DFT results

BiMg₃Rh (Pmma); r2SCAN meta-GGA; ⟨V_Bader⟩(Mg) 7.8 Å3; ⟨V_Bader⟩(Rh) 40.7 Å3; ⟨V_Bader⟩(Bi) 44.1 Å3
Co₄MnZn₂ (Cmmm); r2SCAN meta-GGA; ⟨V_Bader⟩(Mn) 10.9 Å3; ⟨V_Bader⟩(Co) 11.8 Å3; ⟨V_Bader⟩(Zn) 14.5 Å3